Calculated properties

SrInBi (space group No. 129) | r2SCAN+rVV10 | formation energy from the elements: -0.59 eV atom⁻¹
Fe3Ni4H (space group I4mm) | r2SCAN | formation energy from the elements: -0.07 eV atom⁻¹